{"compound": "NSSc₂", "space_group": "R3m, No. 160", "method": "GGA-PBEsol", "(ρλ)_avg over directions [10⁻¹⁶ Ω m²]": 16.11, "resistivity–mean free path product in the basal plane [10⁻¹⁶ Ω m²]": 12.15, "c-axis resistivity scaling figure of merit (ρ0λ) [10⁻¹⁶ Ω m²]": 46.24, "Poisson's ratio νH in the Hill approximation": 0.215, "longitudinal acoustic velocity (polycrystalline average) [km/s]": 8.458, "transverse wave speed cT in a polycrystalline solid [km/s]": 5.097}
{"compound": "Mg2TaIn", "space_group": "P4/mmm", "method": "GGA-PBEsol", "(ρλ)_avg over directions [10⁻¹⁶ Ω m²]": 19.11, "resistivity–mean free path product in the basal plane [10⁻¹⁶ Ω m²]": 19.54, "c-axis resistivity scaling figure of merit (ρ0λ) [10⁻¹⁶ Ω m²]": 18.30, "Poisson's ratio νH in the Hill approximation": 0.233, "longitudinal acoustic velocity (polycrystalline average) [km/s]": 4.676, "transverse wave speed cT in a polycrystalline solid [km/s]": 2.758}
{"compound": "CaSr₂Zn", "space_group": "P4mm, No. 99", "method": "GGA-PBEsol", "(ρλ)_avg over directions [10⁻¹⁶ Ω m²]": 22.36, "resistivity–mean free path product in the basal plane [10⁻¹⁶ Ω m²]": 23.17, "c-axis resistivity scaling figure of merit (ρ0λ) [10⁻¹⁶ Ω m²]": 20.90, "Poisson's ratio νH in the Hill approximation": 0.226, "longitudinal acoustic velocity (polycrystalline average) [km/s]": 3.436, "transverse wave speed cT in a polycrystalline solid [km/s]": 2.045}
{"compound": "AuLa₂Pt", "space_group": "R3m, No. 160", "method": "GGA-PBEsol", "(ρλ)_avg over directions [10⁻¹⁶ Ω m²]": 23.94, "resistivity–mean free path product in the basal plane [10⁻¹⁶ Ω m²]": 21.58, "c-axis resistivity scaling figure of merit (ρ0λ) [10⁻¹⁶ Ω m²]": 30.62, "Poisson's ratio νH in the Hill approximation": 0.370, "longitudinal acoustic velocity (polycrystalline average) [km/s]": 3.112, "transverse wave speed cT in a polycrystalline solid [km/s]": 1.415}
{"compound": "YAuSi", "space_group": "P-6m2", "method": "GGA-PBEsol", "(ρλ)_avg over directions [10⁻¹⁶ Ω m²]": 13.01, "resistivity–mean free path product in the basal plane [10⁻¹⁶ Ω m²]": 24.96, "c-axis resistivity scaling figure of merit (ρ0λ) [10⁻¹⁶ Ω m²]": 6.644, "Poisson's ratio νH in the Hill approximation": 0.284, "longitudinal acoustic velocity (polycrystalline average) [km/s]": 4.252, "transverse wave speed cT in a polycrystalline solid [km/s]": 2.336}
{"compound": "Cu₄NiZr", "space_group": "F4̄3m, No. 216", "method": "GGA-PBEsol", "(ρλ)_avg over directions [10⁻¹⁶ Ω m²]": 27.49, "Poisson's ratio νH in the Hill approximation": 0.325, "longitudinal acoustic velocity (polycrystalline average) [km/s]": 5.447, "transverse wave speed cT in a polycrystalline solid [km/s]": 2.775, "elastic Debye temperature θD [K]": 396.1}
{"compound": "VW₂Zr", "space_group": "P4/mmm, No. 123", "method": "GGA-PBEsol", "(ρλ)_avg over directions [10⁻¹⁶ Ω m²]": 5.658, "resistivity–mean free path product in the basal plane [10⁻¹⁶ Ω m²]": 4.872, "c-axis resistivity scaling figure of merit (ρ0λ) [10⁻¹⁶ Ω m²]": 8.349, "Poisson's ratio νH in the Hill approximation": 0.416, "longitudinal acoustic velocity (polycrystalline average) [km/s]": 4.377, "transverse wave speed cT in a polycrystalline solid [km/s]": 1.660}
{"compound": "Ga₂HfPd", "space_group": "P4/mmm, No. 123", "method": "GGA-PBEsol", "(ρλ)_avg over directions [10⁻¹⁶ Ω m²]": 10.46, "resistivity–mean free path product in the basal plane [10⁻¹⁶ Ω m²]": 9.823, "c-axis resistivity scaling figure of merit (ρ0λ) [10⁻¹⁶ Ω m²]": 12.03, "Poisson's ratio νH in the Hill approximation": 0.318, "longitudinal acoustic velocity (polycrystalline average) [km/s]": 4.464, "transverse wave speed cT in a polycrystalline solid [km/s]": 2.307}
{"compound": "ScTiIrGa", "space_group": "P4mm", "method": "GGA-PBEsol", "(ρλ)_avg over directions [10⁻¹⁶ Ω m²]": 13.41, "resistivity–mean free path product in the basal plane [10⁻¹⁶ Ω m²]": 18.62, "c-axis resistivity scaling figure of merit (ρ0λ) [10⁻¹⁶ Ω m²]": 8.601, "Poisson's ratio νH in the Hill approximation": 0.308, "longitudinal acoustic velocity (polycrystalline average) [km/s]": 4.877, "transverse wave speed cT in a polycrystalline solid [km/s]": 2.568}
{"compound": "B2 IrY", "space_group": "Pm3̄m, No. 221", "method": "GGA-PBEsol", "(ρλ)_avg over directions [10⁻¹⁶ Ω m²]": 21.10}
{"compound": "AgCuPt", "space_group": "P3m1, No. 156", "method": "GGA-PBEsol", "(ρλ)_avg over directions [10⁻¹⁶ Ω m²]": 8.960, "resistivity–mean free path product in the basal plane [10⁻¹⁶ Ω m²]": 7.817, "c-axis resistivity scaling figure of merit (ρ0λ) [10⁻¹⁶ Ω m²]": 12.66, "Poisson's ratio νH in the Hill approximation": 0.344, "longitudinal acoustic velocity (polycrystalline average) [km/s]": 4.398, "transverse wave speed cT in a polycrystalline solid [km/s]": 2.145}
{"compound": "BaCa", "space_group": "Cmmm, No. 65", "method": "GGA-PBEsol", "remark": "doubtful", "(ρλ)_avg over directions [10⁻¹⁶ Ω m²]": 23.64}
{"compound": "Pd2GaSi", "space_group": "P4/mmm", "method": "GGA-PBEsol", "(ρλ)_avg over directions [10⁻¹⁶ Ω m²]": 10.12, "resistivity–mean free path product in the basal plane [10⁻¹⁶ Ω m²]": 9.436, "c-axis resistivity scaling figure of merit (ρ0λ) [10⁻¹⁶ Ω m²]": 11.83, "Poisson's ratio νH in the Hill approximation": 0.406, "longitudinal acoustic velocity (polycrystalline average) [km/s]": 4.752, "transverse wave speed cT in a polycrystalline solid [km/s]": 1.890}
{"compound": "Hf₂InMo", "space_group": "P4/mmm, No. 123", "method": "GGA-PBEsol", "(ρλ)_avg over directions [10⁻¹⁶ Ω m²]": 14.54, "resistivity–mean free path product in the basal plane [10⁻¹⁶ Ω m²]": 13.50, "c-axis resistivity scaling figure of merit (ρ0λ) [10⁻¹⁶ Ω m²]": 17.16, "Poisson's ratio νH in the Hill approximation": 0.307, "longitudinal acoustic velocity (polycrystalline average) [km/s]": 4.189, "transverse wave speed cT in a polycrystalline solid [km/s]": 2.210}
{"compound": "PdRh₂Sn", "space_group": "I4/mmm, No. 139", "method": "GGA-PBEsol", "(ρλ)_avg over directions [10⁻¹⁶ Ω m²]": 7.928, "resistivity–mean free path product in the basal plane [10⁻¹⁶ Ω m²]": 8.307, "c-axis resistivity scaling figure of merit (ρ0λ) [10⁻¹⁶ Ω m²]": 7.265, "Poisson's ratio νH in the Hill approximation": 0.349, "longitudinal acoustic velocity (polycrystalline average) [km/s]": 5.113, "transverse wave speed cT in a polycrystalline solid [km/s]": 2.460}
{"compound": "MoNi₂Ru", "space_group": "P4/mmm, No. 123", "method": "GGA-PBEsol", "(ρλ)_avg over directions [10⁻¹⁶ Ω m²]": 4.934, "resistivity–mean free path product in the basal plane [10⁻¹⁶ Ω m²]": 4.543, "c-axis resistivity scaling figure of merit (ρ0λ) [10⁻¹⁶ Ω m²]": 5.958, "Poisson's ratio νH in the Hill approximation": 0.315, "longitudinal acoustic velocity (polycrystalline average) [km/s]": 6.339, "transverse wave speed cT in a polycrystalline solid [km/s]": 3.296}